Simulation summary

With DFT (r2SCAN), we obtain for monoclinic CaYAgS3 (space group C2/m, no. 12) an effective mass of electrons of 0.45 m₀.
With r2SCAN+rVV10, we obtain for monoclinic KCu2IBr2 (space group P2_1/m, no. 11) an EFG Vzz (K) of 0.86 ×10²¹ V/m², an EFG asymmetry (K) of 0.36, a modulus of the potassium nuclear quadrupole coupling e²Qq/h of 1.25 MHz, a highest K NQR frequency of 0.638 MHz, an EFG Vzz (Cu) of 1.93 ×10²¹ V/m² and an EFG asymmetry (Cu) of 0.62.
Calculations on tetragonal SrMgCl4 (space group I4_1/a, no. 88) with r2SCAN + spin-orbit coupling yield a VB spin splitting of 0.00 meV, a valence-band linear Rashba/Dresselhaus spin-splitting coefficient of 0.00 eV Å, a spin splitting ΔCB of 0.00 meV and a spin-splitting coefficient αCB of 0.00 eV Å.
Calculations on rhombohedral UHTeI (space group R3m, no. 160) with r2SCAN+rVV10 yield a magnetization M of 0.00 μ_B/atom.
Calculations on tetragonal MoPt6Al (space group P4/mmm, no. 123) with DFT (r2SCAN) yield a modulus of the aluminum nuclear quadrupole coupling e²Qq/h of 0.165 MHz and a highest Al NQR frequency of 0.049 MHz.
Calculations on monoclinic Sr2PdScO6 (space group P2_1/c, no. 14) with DFT (r2SCAN) yield a slope of ln(magnetic moment) vs. ln(volume) of 0.14 and a modulus of hydrostatic compression of 157 GPa.
Calculations on Y3Ir8Cu (space group R3m) with DFT (r2SCAN) yield an electron occupation of the 4d subshell per yttrium atom of 2.1, a centre of gravity of the occupied Y 4d states with respect to the Fermi energy of -2.98 eV, an electron occupation of the 5d subshell per iridium atom of 8.0, a centre of gravity of the occupied Ir 5d states with respect to the Fermi energy of -3.01 eV, an electron occupation of the 3d subshell per copper atom of 9.8 and a centre of gravity of the occupied Cu 3d states with respect to the Fermi energy of -2.27 eV.
With hybrid DFT (HSE06), we obtain for trigonal Tl2TiF6 (space group P-3m1, no. 164) a theoretical smallest valence-to-conduction band separation at the same k-point of 5.23 eV, a theoretical band-gap energy (incl. SOC) of 5.10 eV and a theoretical spin-orbit-corrected direct band-gap energy of 5.22 eV.
With DFT (r2SCAN), we obtain for orthorhombic Zr2Ir2Ga (space group Immm, no. 71) an average Bader volume of Zr of 13.9 Å^3, an average Bader volume of Ir of 23.8 Å^3 and an average Bader volume of Ga of 14.7 Å^3.
With r2SCAN+U, we obtain for rhombohedral BaNp6F25 (space group R-3m, no. 166) an electron occupation of the 5p subshell per barium atom of 6.0, a centre of gravity of the occupied Ba 5p states with respect to the Fermi energy of -13.02 eV, an electron occupation of the 6d subshell per neptunium atom of 1.1, a centre of gravity of the occupied Np 6d states with respect to the Fermi energy of -6.55 eV, an electron occupation of the 5f subshell per neptunium atom of 3.6 and a centre of gravity of the occupied Np 5f states with respect to the Fermi energy of -2.38 eV.
With DFT (r2SCAN), we obtain for tetragonal ScCu5Ga2 (space group P4/mmm, no. 123) a Re εr at 633 nm wavelength of -6.6 and an optical dielectric constant (imaginary part, 633 nm) of 12.
Calculations on monoclinic La8Co2In (space group C2/m, no. 12) with DFT (r2SCAN) yield a mean atomic volume of 30.0 Å³/atom.
Calculations on rhombohedral Pb8Y6OF32 (space group R-3, no. 148) with r2SCAN + spin-orbit coupling yield a SOC-corrected r2SCAN band gap of 4.14 eV.
Calculations on triclinic La2FePtO6 (space group P-1, no. 2) with hybrid DFT (HSE06) yield a theoretical smallest valence-to-conduction band separation at the same k-point of 2.17 eV and a theoretical band-gap energy (incl. SOC) of 2.21 eV.
Calculations on monoclinic TlCaMnCl5 (space group C2/c, no. 15) with hybrid DFT (HSE06) yield a theoretical band gap of 5.39 eV.
With r2SCAN+rVV10, we obtain for hexagonal MoTe2 (space group P6_3mc, no. 186) a B/G of 1.78, a P-wave velocity VP of 2.97 km/s, a S-wave velocity VS of 1.69 km/s, a Debye velocity of 1.87 km/s, a Debye temp. of 188 K and a minimal lattice thermal conductivity (k_min) of 0.40 W m⁻¹ K⁻¹.
With DFT (r2SCAN), we obtain for trigonal Sc2Mg3Ag4 (space group P-3m1, no. 164) a ΔEf of -0.21 eV per atom.
With DFT (r2SCAN), we obtain for monoclinic Sr2Pd2Al3 (space group C2/m, no. 12) a first-neighbor distance r(Pd–Al) of 2.58 Å and a first-neighbor distance r(Sr–Pd) of 3.10 Å.
With DFT (r2SCAN), we obtain for tetragonal Y2TiZnAs2O2 (space group P-4m2, no. 115) a highest spin moment in any atom-centred sphere of 0.43 Bohr magnetons.
With DFT (r2SCAN), we obtain for BaSi2-type BaGe2 a shortest Ge–Ge bond length of 2.53 Å and a first-neighbor distance r(Ba–Ge) of 3.41 Å.
Calculations on monoclinic C9H12N2O5 (space group P2_1, no. 4) with r2SCAN+rVV10 shifted to the HSE06 gap yield a refractive index at 589 nm at 9° to the c axis of 1.74, a refractive index at 589 nm for light polarized along b of 1.80 and an index of refraction at 589 nm approximately perpendicular to the bc-plane of 1.83.
With DFT (r2SCAN), we obtain for tetragonal Ti2TaPd (space group P4/mmm, no. 123) a width of the hyperbolic frequency range of 0.00 eV and a mean interband ε″ (800–2500 nm) of 45.
With DFT (r2SCAN), we obtain for monoclinic Ca2Ru2B2C (space group C2/m, no. 12) an average Bader volume of Ca of 13.6 Å^3, an average Bader volume of Ru of 18.8 Å^3, an average Bader volume of B of 15.7 Å^3 and an average Bader volume of C of 13.6 Å^3.
With DFT (r2SCAN), we obtain for Pt12ZnSn3 (space group P4/mmm) a C11 of 311 GPa, a C12 of 182 GPa, a C13 of 183 GPa, a C33 of 305 GPa, a C44 of 82.3 GPa and a C66 of 81.4 GPa.